tetragonal FeIr8 (#139), (001) plane strained biaxially by +2% by GGA-PBEsol -> electronic DOS in a window of about ±0.2 eV centered on the Fermi energy 0.971 states/eV per atom, spin polarization near the Fermi level 11.99 %, largest single-site spin moment (m_max) 2.256 Bohr magnetons, elastic strain energy 20.13 meV/atom, average of the two in-plane principal stresses (tension taken as positive) 11.24 GPa
monoclinic Ba2CaNbS6 (#12), under 4 GPa by optPBE-vdW -> electronic DOS in a window of about ±0.2 eV centered on the Fermi energy 0.571 states/eV per atom
hexagonal AuNiSn (#189), ε_biax = +1.6% in the (11-20) plane, all other strains zero by GGA-PBEsol -> electronic DOS in a window of about ±0.2 eV centered on the Fermi energy 0.566 states/eV per atom, elastic strain energy 6.544 meV/atom, average of the two in-plane principal stresses (tension taken as positive) 3.753 GPa
orthorhombic Ni3Sb2 (#72) by DFT-LDA -> electronic DOS in a window of about ±0.2 eV centered on the Fermi energy 0.480 states/eV per atom
trigonal carbon diselenide (#164) by vdW-DF-C09 -> electronic DOS in a window of about ±0.2 eV centered on the Fermi energy 0.568 states/eV per atom, avg. Fermi velocity v_F 6.068 10⁵ m/s
tetragonal SrAgAs (#109) by rSCAN -> electronic DOS in a window of about ±0.2 eV centered on the Fermi energy 0.071 states/eV per atom
gray arsenic, +4.5% uniaxial strain parallel to [11-20] by DFT-LDA (remark: doubtful: the k-mesh, or the interpolation on it, may be too coarse) -> electronic DOS in a window of about ±0.2 eV centered on the Fermi energy 0.106 states/eV per atom
trigonal SnV2S5Te (#156) by rev-vdW-DF2 -> electronic DOS in a window of about ±0.2 eV centered on the Fermi energy 0.488 states/eV per atom, spin polarization near the Fermi level -53.42 %, largest single-site spin moment (m_max) 0.704 Bohr magnetons